rhombohedral Pd<sub>2</sub>TiZrSi<sub>2</sub> (R3m, No. 160)
functional: GGA-PBEsol
m<sub>e</sub>*: 0.90 m0

monoclinic C<sub>10</sub>H<sub>6</sub>Tl<sub>2</sub>F<sub>4</sub>N<sub>4</sub> (C2/m, No. 12), external pressure of 1 GPa
functional: rVV10
m<sub>e</sub>*: 1.80 m0

monoclinic ordered Sc<sub>0.5</sub>In<sub>0.5</sub>N (Cm, No. 8)
functional: r²SCAN
remark: doubtful
m<sub>e</sub>*: 0.39 m0

rhombohedral Ga<sub>2</sub>MgS<sub>4</sub> (R3m, No. 160)
functional: LAK
m<sub>e</sub>*: 0.18 m0

orthorhombic AgLiSc<sub>2</sub>S<sub>4</sub> (Ima2, No. 46)
functional: HSE06
remark: doubtful: the k-points may have missed a band edge, or a crossing of bands
m<sub>e</sub>*: 0.95 m0

monoclinic SnSrSb<sub>2</sub>O<sub>8</sub> (C2/m, No. 12)
functional: r2SCAN-L
m<sub>e</sub>*: 0.40 m0

monoclinic GaAlZnSe<sub>2</sub>Te<sub>2</sub> (C2, No. 5)
functional: HSE06
remark: doubtful
m<sub>e</sub>*: 0.30 m0

orthorhombic Ti<sub>2</sub>Ba<sub>3</sub>O<sub>7</sub> (Imm2, No. 44), under biaxial strain of -2% in the (010) plane
functional: rSCAN
m<sub>e</sub>*: 0.66 m0

Mg3HgS3Se (Amm2)
functional: HSE12s
m<sub>e</sub>*: 0.21 m0

tetragonal GeSe<sub>2</sub> (I-42d, No. 122)
functional: r²SCAN
m<sub>e</sub>*: 0.66 m0

rhombohedral Ac<sub>2</sub>SeH<sub>4</sub> (R-3m, No. 166)
functional: r²SCAN
remark: doubtful
m<sub>e</sub>*: 0.98 m0

orthorhombic CaO<sub>2</sub> (Pna2<sub>1</sub>, No. 33)
functional: r²SCAN
remark: doubtful
m<sub>e</sub>*: 1.95 m0